Computed values

formula & symmetry & functional & rigidity modulus [GPa] & elastic modulus (E) [GPa] \\
\hline
GaNiSc & Pnma & DFT (r2SCAN) & 32 & 89 \\